Calculated properties

crystal  symmetry  theory  result
PdAu6Al  Amm2, no. 38  r²SCAN  principal EFG component V_zz at the Pd site -4.17 ×10²¹ V/m²; η of the EFG at Pd 0.05; size of the Pd NMR quadrupolar coupling C_Q 66.5 MHz; highest Pd NQR frequency 20.0 MHz; principal EFG component V_zz at the Al site -0.63 ×10²¹ V/m²; η of the EFG at Al 0.94
Eu2TeF2  I4/mmm, no. 139  r²SCAN  principal EFG component V_zz at the F site 0.51 ×10²¹ V/m²; η of the EFG at F 0.00
YScIrO6  P-31c, no. 163  r²SCAN  principal EFG component V_zz at the Y site -1.71 ×10²¹ V/m²; η of the EFG at Y 0.08; principal EFG component V_zz at the Sc site 1.84 ×10²¹ V/m²; η of the EFG at Sc 0.00; size of the Sc NMR quadrupolar coupling C_Q 9.80 MHz; highest Sc NQR frequency 2.10 MHz
Y4TiRh5  P4/mmm, no. 123  r²SCAN  principal EFG component V_zz at the Ti site 0.90 ×10²¹ V/m²; η of the EFG at Ti 0.00; size of the Ti NMR quadrupolar coupling C_Q 5.37 MHz; highest Ti NQR frequency 1.15 MHz
CsRb2BiI6  R3  r2SCAN+rVV10  principal EFG component V_zz at the Cs site 3.90 ×10²¹ V/m²; η of the EFG at Cs 0.00; size of the Cs NMR quadrupolar coupling C_Q 0.323 MHz; highest Cs NQR frequency 0.069 MHz; principal EFG component V_zz at the Bi site -0.56 ×10²¹ V/m²; η of the EFG at Bi 0.00
CaAg2PuS4  I-4m2, no. 119  r²SCAN  principal EFG component V_zz at the Ca site 1.32 ×10²¹ V/m²; η of the EFG at Ca 0.02; size of the Ca NMR quadrupolar coupling C_Q 1.31 MHz; highest Ca NQR frequency 0.280 MHz
MgMn2I6  C2/m, no. 12  r2SCAN+U+rVV10  principal EFG component V_zz at the Mg site 0.01 ×10²¹ V/m²; η of the EFG at Mg 0.06; size of the Mg NMR quadrupolar coupling C_Q 0.047 MHz; highest Mg NQR frequency 0.014 MHz; principal EFG component V_zz at the Mn site -0.035 ×10²¹ V/m²; η of the EFG at Mn 0.29
SrLaMnRuO6  Pc, no. 7  r2SCAN+U  principal EFG component V_zz at the Sr site -4.50 ×10²¹ V/m²; η of the EFG at Sr 0.65; size of the Sr NMR quadrupolar coupling C_Q 33.2 MHz; highest Sr NQR frequency 5.34 MHz; principal EFG component V_zz at the La site -10.0 ×10²¹ V/m²; η of the EFG at La 0.47